Computed values

## second transition state in the aqueous cleavage of the Si-H bond of Si(GeH3)3-H (a cluster model of SiGe) by NH2O⁻, 3 further explicit waters, etchant at 1 mol/L, associative path; at this point: Si-H breaks and H transfer
B3LYP-D4/C-PCM results
Si-H bond distance (bond to the leaving group): 2.158 Å
imaginary-mode frequency νi (magnitude): 447 1/cm

## the second intermediate in the aqueous cleavage of the Si-H bond of SiF3-H by OH⁻ with N(CH3)4⁺, 3 further explicit waters, etchant at 1 mol/L, its parts already together, associative path; at this point: adduct
B3LYP-D4/C-PCM results
Si-H bond distance (bond to the leaving group): 1.501 Å